Simulation summary

LaCl3(10-10), reaction La* + 3 Cl* + 3 HNMe2(g) → La vacancy + La(NMe2)3(g) + 3 HCl(g) at a top La atom (originally bonded to 8 Cl), 1.96 nm² cell | r2SCAN+rVV10 (remark: this method missed its lab check on which materials etch) | overall ΔE per removed atom: 9.35 eV
HfSi2 [Cmcm], free-standing 0.73 nm thick (001) film, 4 atomic layers, 300 K, current along [100] | RPBE on rescaled r2SCAN geometries (remark: not checked against measurements) | ballistic conductance per unit width for a Fermi level shift of -0.2 eV: 4.74 G₀/nm | ballistic conductance per unit width for a Fermi level shift of -0.1 eV: 4.01 G₀/nm | ballistic conductance per unit width for a Fermi level shift of +0.1 eV: 3.73 G₀/nm | ballistic conductance per unit width for a Fermi level shift of +0.2 eV: 3.71 G₀/nm
gaseous Ti(NEtMe)2, name: bis(ethylmethylamido)titanium | G0W0@ωB97X-D3(BJ)//ωB97X-D3(BJ) (remark: not checked against measurements) | E_B of occupied level 1 (numbered from the HOMO, degenerate levels grouped): 5.9 eV | E_B of occupied level 2 (numbered from the HOMO, degenerate levels grouped): 6.6 eV | E_B of occupied level 3 (numbered from the HOMO, degenerate levels grouped): 7.8 eV | E_B of occupied level 4 (numbered from the HOMO, degenerate levels grouped): 8.1 eV | E_B of occupied level 5 (numbered from the HOMO, degenerate levels grouped): 10.5 eV | E_B of occupied level 6 (numbered from the HOMO, degenerate levels grouped): 12.3 eV
reaction Ru(Cp)* + H* → Ru* + CpH* on Al/Ru-terminated RuAl(110) | harmonic transition-state theory on RPBE//rev-vdW-DF2 (remark: only an estimate, as no saddle converged) | log10(k_f/s⁻¹) at 200 °C, per site at unit coverages: -18.4 | log10(k_f/s⁻¹) at 300 °C, per site at unit coverages: -13.1 | log10(k_f/s⁻¹) at 400 °C, per site at unit coverages: -9.4 | base-10 logarithm of the per-site reverse rate constant in s⁻¹ at 300 °C and unit coverages: 2.3
HfZrO4 [Pc], W on Hf's site next to a vacancy of Zr, polar orthorhombic phase, Hf and Zr in alternate (001) planes, charge -1, spin 1/2, about C1 symmetry, nucleus: Hf with 7 O at 2.01 to 2.29 Å, 4.18 Å from the atom with the most spin | PBEsol on HSE06 geometries (remark: this charge is never the stable one; the isotropic part lacks core polarization) | isotropic hyperfine coupling constant of ¹⁷⁷Hf: 17.2 MHz | ¹⁷⁷Hf dipolar HFC A_dip (A∥ = A_iso + 2A_dip): 4.06 MHz
gas-phase ligand-exchange reaction AlH(CH3)Cl + AlH3 → AlH2Cl + AlH2(CH3) | CCSD(T)//ωB97X-D3(BJ) (remark: not checked against measurements) | ΔH_r(T = 298 K): 4.8 kJ/mol
hydroxylated wurtzite ZnO(0001) with a bridging OH density of 5.6 × 10¹⁴ cm⁻², surface Zn atom (bonded to 4 O; 1.2 Å below the adsorbate-free surface's top heavy atom; one of 5 alike) beside reacted SiHMe3 (split into C3H9Si (on O) and H (on Zn)), coverage 0.92 per nm² | r2SCAN on r2SCAN+rVV10 geometries (remark: the slab has an unscreened polarization field; other products may be lower) | ground-state QTAIM charge of Zn: 1.29 e | Bader charge on Zn in the core-hole state, including the charge of the hole: 1.86 e | spread of the Zn 2p3/2 initial-state shifts across like atoms (highest minus lowest): 0.51 eV
SiHOC(CH3)(CHC(CH3)(O))* → acac* + SiH* on Pt(111), acac: acetylacetonate | harmonic transition-state theory on RPBE//rev-vdW-DF2 | log10 of the rate constant of the forward reaction in s⁻¹ at 200 °C: 6.5 | log10 of the rate constant of the forward reaction in s⁻¹ at 300 °C: 7.8 | log10 of the rate constant of the forward reaction in s⁻¹ at 400 °C: 8.7 | base-10 logarithm of the per-site reverse rate constant in s⁻¹ at 300 °C and unit coverages: 13.1
Ir(hfac)(CO)2 adsorbed on Ir(100), hfac: hexafluoroacetylacetonate | detailed balance with unit sticking on optB88-vdW//rev-vdW-DF2 (remark: the same calculation in rev-vdW-DF2 missed its lab check on binding energies) | log10(k_des/s⁻¹) at 200 °C: -18.3 | log10(k_des/s⁻¹) at 300 °C: -11.9 | log10(k_des/s⁻¹) at 400 °C: -7.4
surface reaction CoH(PF3)4(ads) → Co(PF3)4(ads) + H(ads) on Co/Si-terminated CoSi(100) initially covered with 5.1 P adatoms per nm², 1.56 nm² cell | r2SCAN+rVV10//rev-vdW-DF2 (remark: the same calculation in rev-vdW-DF2 missed its lab check on clean surfaces' barriers; the slab's lower magnetic state isn't used) | barrier height from the adsorbed reactant to the transition state: 1.08 eV | saddle-point energy with respect to the gaseous reactant: 0.47 eV
amorphous phase of In-Ga-Zn-O with 3:2:1 cation stoichiometry, O atom (bonded to 1 In and 2 Ga; to 2 In and 2 Ga without the defect; 2.29 Å from the defect) at an O vacancy (charge 0; the missing O was bonded to 1 In and 2 Ga; nearest metals Ga at 1.5 Å, In at 1.9 Å, Ga at 2.2 Å, Ga at 3.4 Å and Ga at 3.5 Å) | LAK on r2SCAN geometries (remark: such values missed their lab check; a learned potential made the glass) | ¹⁷O QCC (C_Q): 5.33 MHz
reaction cyclo[C(CH3)(NCH3)N(CH3)SiH2]* → SiH2N(C(CH3)(NCH3))(CH3)* on Ni/Si-terminated NiSi(010) (axes b < a < c) | harmonic transition-state theory on rev-vdW-DF2 (remark: this method missed its lab check on barriers; a bond is so stretched that an adsorbate may be little more than its pieces; the barrier may be far too high, as the path may not begin at the reactant's lowest pose; the path may not begin at the reactant's pose) | log10 of the rate constant of the forward reaction in s⁻¹ at 200 °C: 8.5 | log10 of the rate constant of the forward reaction in s⁻¹ at 300 °C: 9.4 | log10 of the rate constant of the forward reaction in s⁻¹ at 400 °C: 10.0
H-terminated Si(100)-(2×1) with one H per dimer atom, reaction Si-H* + Ni(iPr-amd)2 → Si-Ni(iPr-amd)* + HiPr-amd (ligand exchange on a hydrogen-ended surface; iPr-amd = N,N'-diisopropylacetamidinato), 1.18 nm² cell | transition-state theory on r2SCAN+rVV10 (remark: not checked against measurements; a lower path may exist; a spin crossing wasn't calculated; crowded by its periodic images) | lg(k/s⁻¹), adsorbed state → TS, at 100 °C: 3.6 | lg(k/s⁻¹), adsorbed state → TS, at 200 °C: 5.6 | lg(k/s⁻¹), adsorbed state → TS, at 300 °C: 6.9 | lg(k/s⁻¹), adsorbed state → TS, at 400 °C: 7.9
(0001) face of beta-Si3N4 bearing 6.0 OH and 6.0 NH species per square nanometre, N atom (in C11H24N3Zr; bonded to 2 C and Zr; N-C 1.45 Å, N-Zr 2.11 Å) of reacted ZrCp(NMe2)3 (turned into C11H24N3Zr (with H from the slab, on O)), coverage 0.67 per nm² | r2SCAN ΔSCF on r2SCAN+rVV10 geometries (remark: not checked against measurements; the surface is metastable, as it has a lower form; other products may be lower) | shift in N 1s binding energy from N bonded to 2 C and Zr in gas-phase ZrCp(NMe2)3 (mean over 3 atoms): -0.21 eV | initial-state part of the N 1s shift (relative to N bonded to 2 C and Zr in gaseous ZrCp(NMe2)3, a mean over 3 such atoms): 0.53 eV | final-state (screening) part of the N 1s shift (relative to N bonded to 2 C and Zr in gaseous ZrCp(NMe2)3, a mean over 3 such atoms): -0.74 eV
clean α-quartz SiO2(0001) terminated with Si–O–Si bridges, reaction ZrCl4 → ZrCl3* + Cl* (dissociative adsorption), 1.44 nm² cell | transition-state theory on RPBE//r2SCAN+rVV10 (remark: r2SCAN+rVV10 missed its lab check on barriers; may be largely strain) | log10 of the reaction rate per free site (s⁻¹) from the gas phase at 1 Torr and 100 °C: -64.9 | log10 of the reaction rate per free site (s⁻¹) from the gas phase at 1 Torr and 200 °C: -51.1 | log10 of the reaction rate per free site (s⁻¹) from the gas phase at 1 Torr and 300 °C: -42.0 | log10 of the reaction rate per free site (s⁻¹) from the gas phase at 1 Torr and 400 °C: -35.7
V2N [P-31m], C trapped at a vacancy of N, the lowest of the inequivalent N sites, C next to 6 V | r2SCAN+rVV10 on rescaled r2SCAN geometries (remark: not checked against measurements; the lowest interstitial has a host atom off its site, which may take a high barrier to reach; in the undisturbed crystal it would dissolve less, bind to vacancies more strongly and perhaps move faster) | interstitial C–vacancy binding energy without zero-point correction (positive = attractive): 2.23 eV | trapping energy of interstitial carbon at the vacancy (positive if trapping is favourable, including r2SCAN zero-point energy): 2.23 eV
Mo(CO)2 on N/Mo(321) at an N precoverage of 10.8 atoms/nm², 1.11 nm² cell | RPBE//rev-vdW-DF2 (remark: the same calculation in rev-vdW-DF2 missed its lab check on clean surfaces; the surface itself rearranges; the layer rearranges into a higher form than its reference, and a lower one may exist; the layer has a lower arrangement that the search missed; the search may have missed a lower arrangement of the layer; the clean surface was searched harder than the layer) | change in adsorption energy relative to the clean surface (positive = weaker binding): 0.73 eV
monoclinic hafnia [P2_1/c], Sn-Li pair (Sn(Hf)–Li(i)), net spin 1 μB at charge 0 and 0 μB at charge -1, in a metastable form at charge 0 | HISS (remark: one charge is never the lowest (negative U); this method missed its lab check) | ε(0/-) − E_v: 4.70 eV | E_c − ε(0/-): 1.87 eV
C (carbon) [Fd-3m], Ar at an interstitial site (Ar(i)), neutral, 1e20 defects/cm³, 300 K, relaxation-time approximation | r2SCAN + T-matrix and Boltzmann transport (remark: this method missed its lab check) | 50% accumulation frequency of the lattice thermal conductivity: 4.9 THz | phonon mean free path (MFP) at which cumulative κ reaches 50% of the total: 1900 nm
amorphous indium zinc oxide with an atomic In:Zn ratio of 2:1, O atom (bonded to 1 In and 2 Zn; to 2 In and 2 Zn without the defect; 3.48 Å from the defect) at an O vacancy (charge 0; the missing O was bonded to 3 In and 1 Zn; nearest metals In at 1.6 Å, Zn at 1.8 Å, In at 2.0 Å, In at 2.9 Å and In at 3.7 Å) | r²SCAN (remark: such values missed their lab check; a learned potential made the glass; includes a lasting rearrangement of the glass) | ¹⁷O QCC (C_Q): 3.59 MHz | EFG tensor asymmetry: 0.64
Si0.5Ge0.5(100)-(2×1):F (one F per dimer atom), etch step (*Si)2SiF2 + F2(g) → (*Si)SiF3 + *SiF (F2 breaking the Si-Si back bond; once the site has reacted with 1 F2), at the Si that starts bonded to F at 1.59, F at 1.59, Si at 2.33 and Si at 2.34 Å, whose 2.34 Å bond breaks, 1.22 nm² cell | HSE06-D3(BJ)//r2SCAN+rVV10 (remark: not checked against measurements; one random arrangement of the alloy) | energy of adsorption before reaction (negative = favourable): -0.01 eV | product energy relative to the separated reactants: -7.35 eV | reaction energy at the most favourable site found (product relative to separated reactants): -7.51 eV
Si2H6(ads) → SiH3SiH2(ads) + H(ads) on Si-terminated tetragonal MoSi2(112), PF3-precovered at 4.0 nm⁻², 1.24 nm² cell | r2SCAN+rVV10//rev-vdW-DF2 (remark: the same calculation in rev-vdW-DF2 missed its lab check on clean surfaces' barriers; the layer has a lower arrangement that the search missed; the surface itself rearranges; counts from the reactant's rearranged layer; the top may be too high, as its layer is in a higher form than the reactant's; the search may have missed a lower arrangement of the layer; it binds differently on the clean surface) | change in apparent activation energy relative to the clean surface, both measured from the gas phase: -0.13 eV
beta-gallium(III) oxide [C2/m], substitutional Sb on the Ga site (SbGa), charge +1, spin 1/2, on the Ga site with 6 O at a mean 2.00 Å, about Cs symmetry, nucleus: Ga with 4 O at 1.82 to 1.85 Å, 3.42 Å from the atom with the most spin, mean of 2 alike | PBEsol on HSE06 geometries (remark: this charge is never the stable one; the isotropic part lacks core polarization) | Fermi contact term for ⁶⁹Ga: 88.4 MHz | Ga-69 dipolar hyperfine constant A_dip (A∥ = A_iso + 2A_dip): 2.16 MHz
transfer of one hydrogen atom from HCOOH* to the surface, leaving HCOO*, on Ru(10-15) initially covered with 1.8 Cp rings/nm², 1.69 nm² cell | r2SCAN+rVV10//rev-vdW-DF2 (remark: the same calculation in rev-vdW-DF2 missed its lab check on clean surfaces' barriers) | barrier height from the adsorbed reactant to the transition state: 0.39 eV | reverse activation barrier from the separately adsorbed products: 2.04 eV